* RbBiCr4O14 (P21/c), Pb on Bi's site, in equilibrium with the phases into which the crystal would decompose: r2SCAN with HSE06 band edges E_f(q = +1, EF = E_VBM) -0.24 eV
* Mg2PN3 (Cmc2_1), vanadium on the Mg site, optimal growth conditions for forming the defect: r2SCAN with HSE06 band edges E_f(q = +1, EF = E_VBM) -0.90 eV